Computed values

Within HSE06 on r2SCAN geometries, an O atom (bonded to 1 In, 2 Ga and 1 Zn; 3.15 Å from the defect) at an O vacancy (charge 0; the missing O was bonded to 1 In, 1 Ga and 2 Zn; nearest metals Zn at 1.5 Å, Ga at 2.0 Å, Zn at 2.3 Å, In at 2.9 Å and Ga at 3.3 Å) in amorphous InGaZnO4 (remark: such values missed their lab check; a learned potential made the glass) is found to have a ¹⁷O C_Q of 1.27 MHz.